{"compound": "Ag2Au2SnSb", "space_group": "P4mm", "method": "TPSS", "remark": "doubtful: it includes the strain energy of another functional's geometry", "enthalpy of mixing ΔH_mix from the P4mm end members Ag4SnSb and Au4SnSb [meV atom⁻¹]": -50.35}